Simulation summary

| compound | symmetry | system | functional | remark | result |
|---|---|---|---|---|---|
| hexagonal lanthanum sesquioxide | P-3m1 | H–Y complex (H_i–Y_La), charge -1, Cs symmetry, local vibrational mode: the 3rd highest of 4 | RPBE at r2SCAN's lattice | - | harmonic wavenumber for a supercell of 70 lattice sites with single-k-point sampling 734 cm-1 |
| M-phase (P21/c) Hf0.5Zr0.5O2 (011) film with 8 layers of metal ions and vacuum on both sides | - | ordering: alternating Hf/Zr planes, added O (as peroxide): 3 per face per cell, cell area: 38 Å² | r2SCAN+rVV10 | not checked against measurements | eff. coordination no., cation layer 7 from the higher-vacuum-level side 7.1; eff. coordination no., cation layer 8 from the higher-vacuum-level side 7.4 |